Mo_{Zr} (site 1 of 3) in HfZr5N6 [P-6m2] (site fraction 1/20) was studied in r2SCAN, where its substitutional energy equals 3.23 eV. Within PBEsol0, Cu_{i}^{0} in YSO [Cmce] (36 atoms per supercell) is found to have a computed HOMO-LUMO energy gap ΔE_HL of 0.000 eV. Within MACE-MPA-0 (machine-learned potential), the (100) surface of LaPdAgSn2 [P4/nmm] (4.6 Å film) is found to have a specific surface energy of 0.79 J m⁻². Within HISS, TaPt2Pd [Pmmn] is found to have a computed bandgap of 0.00 eV.